DFT results

Calculations on Pb3SnS3Te in Amm2, No. 38 with PBEsol yield a formation enthalpy of -0.45 eV atom⁻¹.
With r2SCAN, we obtain for FeNiAl2 in P4/mmm, No. 123 an atomic volume of 11.6 Å3/atom.
With SOGGA, we obtain for Cu2SiSeS2 in Cc an electron effective mass m* of 0.17 m0.
Calculations on Hf3ZrN2Te2 in P3m1, No. 156 with PBEsol (remark: without LO-TO splitting) yield a highest-frequency Γ mode without LO–TO splitting of 494 cm^-1.
With PBEsol+DMFT, we obtain for 1T-VS2 (at p = 6 GPa) a largest long-lived d-shell local moment in the paramagnetic state of 0.306 Bohr magnetons, a largest instantaneous d-shell moment m_inst of 1.811 Bohr magnetons and a mass enhancement m*/m of 1.304.
Calculations on Cu2Sn in P63/mmc, No. 194 with vdW-DF-C09 yield a density of states N(E) averaged over approximately E_F ± 0.2 eV of 0.280 states/eV per atom.
With HSE06, we obtain for Cs3BiAs6Se12 in P-3 an electron effective mass m* of 0.38 m0.
With HSE06, we obtain for Ti3Au3Zn3Al2Ga in P-1 (P-1 order with 56% unlike pairs) (remark: doubtful: it includes the strain energy of another functional's geometry) an energy per atom referenced to the P-1-ordered phase with 67% unlike pairs of -0.882 meV atom⁻¹.
Calculations on Hg5Zn2Se3Te4 in R3m, No. 160 with r2SCAN yield an atomic volume of 30.9 Å3/atom.
Calculations on In2AlGaSe4 in P1, No. 1 with LDA (VWN) yield a computed band-gap energy of 0.29 eV.
Calculations on Be2PN3 in Cmc21, No. 36 with HSE06 yield a computed lowest direct band-gap energy E_dir of 6.542 eV.
With SCAN+rVV10, we obtain for Ta2OsIr2NiZn2 in P-4m2, No. 115 a density of states N(E) averaged over approximately E_F ± 0.2 eV of 0.450 states/eV per atom.
Calculations on pyrite-type PbO2 (uniaxial ε_[111] = +3%, ε_⊥ = 0) with SevenNet-0 (machine-learned potential) yield an energy difference ΔE with respect to the unstrained lattice of 6.749 meV atom⁻¹ and a uniaxial stress (tension positive) of 5.139 GPa.
Calculations on CdSn5Te6 in C2/m, No. 12 with BEEF-vdW yield a formation enthalpy of -0.29 eV atom⁻¹.
Calculations on ZnTe in Pnma, No. 62 with rev-vdW-DF2 yield a Debye temperature Θ_D from the average sound velocity of 163.2 K. Experiment gives ZnTe (zincblende, F-43m) a Debye temperature of 223 K (from elastic constants, low-temperature limit).
Calculations on Ba2NbIrO6 in Fm-3m, No. 225 with BLYP yield a lowest q = 0 optical phonon frequency ν_opt (minus sign if imaginary) of 116.4 cm^-1.
Calculations on half-Heusler TiPtGe (ε_biax = +1.2% in the (110) plane) with HSE06 yield a computed band-gap energy of 1.52 eV.
Calculations on Ni4Cu5Sn3 in P3m1, No. 156 (ε_biax = +1% in the (11-20) plane) with r²SCAN+rVV10 yield a density of states N(E) averaged over approximately E_F ± 0.4 eV of 0.450 states/eV per atom, an energy difference ΔE with respect to the unstrained lattice of 1.916 meV atom⁻¹ and an average in-plane stress (tensile positive) of 2.358 GPa.
Calculations on C10H6P4O4 in Fmmm with HISS yield an electron effective mass m* of 0.20 m0.
With EAM (force field), we obtain for FeCoPdNi in P2/m, No. 10 a G_VRH of 51.92 GPa, a Young's modulus (Voigt–Reuss–Hill average) of 140.2 GPa, a ν (Hill average) of 0.350, a polycrystalline longitudinal elastic wave velocity v_l of 4.874 km s⁻¹, a v_t (polycrystal) of 2.340 km s⁻¹ and a Debye temperature Θ_D from the average sound velocity of 339.7 K.
With PBEsol, we obtain for Pb7Bi3O2 in I4/mmm, No. 139 (remark: without LO-TO splitting) a highest-frequency Γ mode without LO–TO splitting of 233 cm^-1.
With PET-OMAD-S (machine-learned potential), we obtain for Ga2Al5P7 in R3m, No. 160 a formation enthalpy of -0.52 eV atom⁻¹.
Calculations on PbZrO3 in Amm2, No. 38 (+3% shear, axes [100] and [010]) with GW (G0W0@HSE06) yield a computed lowest direct band-gap energy E_dir of 4.279 eV.
With PET-MAD-S 1.6 (machine-learned potential), we obtain for Pb2ZnSnTe4 in P4/mmm (at 1.5 GPa) an atomic volume of 30.8 Å3/atom.